Simulation summary

Q: What does RPBE give for the (11-20) surface of In4AlAs5 [R3m] (4.3 Å film)?
A: The ionisation energy is 5.03 eV.